Computed values

Q: What does DFT (r2SCAN) give for MgTi2Ta (P4/mmm)?
A: The D(EF) with spin-orbit interaction is 1.06 per eV per atom and the cohesive energy including spin-orbit coupling is 4.52 eV atom⁻¹.

Task: estimate the DFT (r2SCAN) result for tetragonal Al4OsAcSi2 (P4/mmm, tetragonal).
Answer: D(EF) with spin-orbit interaction 0.33 per eV per atom

Q: What does r²SCAN+rVV10 give for orthorhombic GaLa4SbO (Cmcm, orthorhombic)?
A: The D(EF) with spin-orbit interaction is 0.65 per eV per atom.

Q: What does DFT (r2SCAN) give for orthorhombic SnIn2Mg5 (Immm, orthorhombic)?
A: The D(EF) with spin-orbit interaction is 0.36 per eV per atom.

Q: What does DFT (r2SCAN) give for HfTaFe2 (P4/mmm)?
A: The D(EF) with spin-orbit interaction is 0.59 per eV per atom and the cohesive energy including spin-orbit coupling is 5.78 eV atom⁻¹.

Task: estimate the DFT (r2SCAN) result for tetragonal IrFeTi6 (I4/mmm, tetragonal).
Answer: D(EF) with spin-orbit interaction 1.13 per eV per atom and cohesive energy including spin-orbit coupling 5.16 eV atom⁻¹

Task: estimate the DFT (r2SCAN) result for Rb2PtNpO6 (I4/mmm).
Answer: D(EF) with spin-orbit interaction 0.29 per eV per atom

Task: estimate the r²SCAN+rVV10 result for monoclinic VPd3Te8 (C2/m, monoclinic).
Answer: D(EF) with spin-orbit interaction 0.46 per eV per atom